Simulation summary

[r2SCAN molecular dynamics] (100) face of NiO with no adsorbed species, recoil ejection of O from the surface, kick along the outward normal to the O atom, which has 5 O-Ni bonds to the surface and is outermost, 1.38 nm² cell at 0 K, one trajectory after a recoil of 7.579 eV: greatest force pulling the O back = 3.77 eV/Å, rise of the O at the greatest force = 1.43 Å, angle of its flight from the normal (as the O comes clear) = 5 degrees, kinetic energy of its lateral motion (as the O comes clear) = 0.00 eV, kinetic energy of the slab (as the O comes clear) = 0.19 eV, largest displacement in the slab (as the O comes clear) = 0.17 Å